Calculated properties

DFT (LDA) gives CO2 (carbon dioxide) in Pbcn (external pressure of 2 GPa) (remark: doubtful) a directional harmonic mean hole mass ⟨1/m_h*⟩⁻¹ of 2.643 m_e.